[r2SCAN molecular dynamics] initially clean Mo(110) surface with Cl at a coverage of 7.2 × 10¹⁴ cm⁻², recoil ejection of MoCl2 from the surface, MoCl2 kicked as a unit along the outward surface normal, shared ligands included, bound by 10 Mo-Mo and 4 Cl-Mo bonds, Mo 1.90 Å below the topmost atom, 0.84 nm² supercell, T = 0 K, one 9.827 eV recoil trajectory: force pulling the MoCl2 fragment back toward the surface at 190.78 fs = 0.76 eV/Å, force pulling the MoCl2 fragment back toward the surface at 257.76 fs = 0.30 eV/Å